{"formula": "GaFe3YB", "sg": "P6/mmm", "xc": "r²SCAN", "bulk modulus [GPa]": 130}
{"formula": "Co4B6O13", "sg": "I-43m", "xc": "r²SCAN+U", "bulk modulus [GPa]": 197}
{"formula": "alpha′-tetraphosphorus triselenide", "xc": "r²SCAN+rVV10", "bulk modulus [GPa]": 11}
{"formula": "GaRh2Ni5", "sg": "P4/mmm", "xc": "r²SCAN", "bulk modulus [GPa]": 211}
{"formula": "Hg2Ti4C3", "sg": "P-3m1", "xc": "r²SCAN", "bulk modulus [GPa]": 150}
{"formula": "Zr25Te48", "sg": "P-31m", "xc": "r²SCAN", "bulk modulus [GPa]": 31}
{"formula": "BaLaNi4In4", "sg": "P2/m", "xc": "PBEsol", "bulk modulus [GPa]": 68}
{"formula": "TaDyCa2O6", "sg": "P2_1/c", "xc": "r²SCAN", "bulk modulus [GPa]": 155}
{"formula": "lithium bismuthate", "sg": "Pccn", "xc": "r²SCAN+rVV10", "bulk modulus [GPa]": 102}
{"formula": "CuGeP14", "sg": "P-1", "xc": "r²SCAN", "bulk modulus [GPa]": 22}
{"formula": "Ca2CdO3", "sg": "C2/m", "xc": "r²SCAN+rVV10", "bulk modulus [GPa]": 130}
{"formula": "Na2SiP2O8", "sg": "P-3", "xc": "r²SCAN", "bulk modulus [GPa]": 74}